| Compound | Symmetry | System | Functional | Remark | Surface energy σ [J/m²] |
|---|---|---|---|---|---|
| tetragonal Y₅PdTe₄(110) surface | I4/m, tetragonal | 13.4 Å thick film | r2SCAN+SOC | - | 0.57 |
| monoclinic molybdenum diarsenide (MoAs₂) | C2/m, monoclinic | (010) face, 9.8 Å thick film | GAM | doubtful: it includes the strain energy of another functional's geometry | 1.12 |
| tetragonal SrMg₄(101) surface | I4/m, tetragonal | 12.8 Å thick film | HISS | doubtful: it includes the strain energy of another functional's geometry | 0.77 |
| Sr2MgS3 | P-3m1 | (10-10) surface, 14.0 Å film | r2SCAN+D3(BJ) | - | 1.09 |